First-principles data

1. diffusion of the Cu vacancy along the (211) twin boundary in θ-CuAl2: RPBE (remark: not checked against measurements) defect segregation energy, E_seg, from the CuAl₂ bulk to the boundary (negative for attraction) -0.30 eV